compound & theory & result \\
\hline
film of cubic BaZrO3 (110) on cuprite Cu2O (110) & r2SCAN+rVV10 with HSE06 band edges & valence band offset of BaZrO3 with respect to Cu2O -2.33 eV; conduction band offset of BaZrO3 with respect to Cu2O 0.397 eV \\
anatase-type TiO2 (101) covered by Ru (0001) & r2SCAN+rVV10 & film–substrate separation 1.75 angstrom \\
B2 TiTc (110)/cubic ZrIr3 (110) junction & r2SCAN+rVV10 & interfacial work of separation 5.52 J/m^2; closest atomic contact across the interface 2.40 angstrom; work function difference (TiTc minus ZrIr3) -0.247 eV \\
tetragonal TiAl (001)/cubic Sc4C3 (100) junction & r2SCAN+rVV10 & closest atomic contact across the interface 1.98 angstrom \\